* C2HfMo2N (space group P3m1, #156): r²SCAN cell volume per atom 11.2 Å^3/atom
* Pt2S3Se3Ti (space group Cm, #8): GAM calculated VBM–CBM gap 0.52 eV
* CdZrF6 (space group Fm-3m): HSE06+BSE E_b (lowest direct exciton) 2.718 eV, lowest dipole-allowed exciton energy 6.401 eV, RI at 589 nm (incl. excitons) 1.524
* MgPb3Se3Te (space group R3m, #160): GGA-PBEsol E_form -0.52 eV per atom
* InLaTe2 (space group R3m, #160): rSCAN (remark: doubtful: it includes the strain energy of another functional's geometry) E_form -1.19 eV per atom
* CaIr2Zr2 (space group I4/mmm, #139): PET-OMAD-S (machine-learned potential) shear modulus (VRH average) 34.64 GPa, aggregate Young's modulus Y (VRH) 95.01 GPa, elastic stiffness coefficient c11 159.5 GPa, elastic stiffness coefficient c12 110.2 GPa, elastic stiffness coefficient c13 93.86 GPa, elastic stiffness coefficient c33 194.6 GPa
* CdHg5Te6 (space group P3m1, #156): Stillinger-Weber (force field) (remark: without LO-TO splitting) highest phonon wavenumber at q = 0 (without LO–TO splitting) 198 1/cm
* O4VY (space group I41/amd, #141): GGA-PBEsol lowest zone-centre optic mode frequency (negative when imaginary) 88.92 1/cm, average ε_∞ 4.302, long-wavelength index of refraction (isotropic average) 2.074, birefringence (n_e − n_o) 0.209; vs experiment: refractive index 1.98 (zircon type, at 589 nm, synthetic), size of the birefringence 0.2225 (single crystal, at 633 nm, 298 K)